Simulation summary

Within r²SCAN, interstitial carbon close to the interface of nitridated SiO2 on the polar faces of 4H-SiC (1.2 Å into the amorphous SiO2 from interface 1, the Si face, (0001), of 4H-SiC against nitrided SiO2, bonded to 1 C + 1 H at charge +2, bonded to 1 C + 1 H + 2 Si at charge -2) (remark: one site in one model; the defect moves or rebonds away from this site; the same calculation in HSE06 missed its lab check) is found to have a transition level above valence band of 4H-SiC (+1/0) of 0.56 eV.